Computed values

AgInSb [R3m] | optB88-vdW | mean density of states in a window of roughly ±0.2 eV centred on EF: 0.402 states/eV per atom | average electron speed at the Fermi level: 10.07 10⁵ m/s
Hf3Co2Li3 [P-62m] | r2SCAN | ΔEf: 0.0 eV/atom
Fe6CoNi3 [P4mm] | SevenNet-l3i5 (machine-learned potential) | volume per atom: 11 Å³ per atom
LaCu2Ga [R-3m] | HSE06 (remark: doubtful: it includes the strain energy of another functional's geometry) | ΔEf: -0.4 eV/atom
Mn2SeTe [Pmmn], (001) in-plane biaxial strain of +2% | PET-OMat-S (machine-learned potential) (remark: not the ground state) | volume per atom: 22 Å³ per atom
TaNb2Ni2Al7 [Cm], +3% [010] uniaxial strain | BEEF-vdW | mean density of states in a window of roughly ±0.4 eV centred on EF: 0.643 states/eV per atom | strain energy per atom: 9.485 meV/atom | applied uniaxial stress (σ > 0 for tension): 6.555 GPa
HfH2S2 [C2/m] | r2SCAN+D3(BJ) (remark: doubtful) | lattice constant c: 8.323 Å
Ba3Sr3Pb2SiGe3 [C2] | r2SCAN | volume per atom: 34 Å³ per atom
Rb2CuRhF6 [Fm-3m] | PBEsol | ΔEf: -2.0 eV/atom
ε-InSe [P-6m2], +2.4% uniaxial strain along [11-20] | HSE06+D3 | lattice constant c: 17.00 Å | calculated density: 5.297 g cm⁻³ | mean nearest-neighbour distance: 2.639 Å | minimum first-shell distance around In: 2.638 Å | longest In bond length in the first coordination shell: 2.791 Å | mean lateral strain ε_lat: -0.695 % [experiment: unstrained InSe (rhombohedral, R3m): density 5.53 g/cm³; unstrained InSe (ε, P-6m2): c = 16.7 Å]
Sn4Pb [P-3m1] | r2SCAN-L | volume per atom: 29 Å³ per atom
V6PdGa [Pm-3] | LAK | magnetic moment: 0.3 μB/atom
NbMoAgAl5 [Pmm2] | AM05 | mean density of states in a window of roughly ±0.2 eV centred on EF: 0.340 states/eV per atom
CuNi5Zn2 [I4/mmm] | LDA (remark: doubtful) | volume per atom: 11 Å³ per atom
BaMg2AgSi [I4mm], +3% biaxial strain in the (001) plane | r2SCAN | volume per atom: 26 Å³ per atom
TaRh2Al [P4/mmm] | BEEF-vdW | volume per atom: 15 Å³ per atom